- Mn2SbVO6 in P21/c: MACE-MPA-0 (machine-learned potential) (remark: not the ground state) lowest optical phonon at the zone centre (negative if imaginary) 70.92 cm⁻¹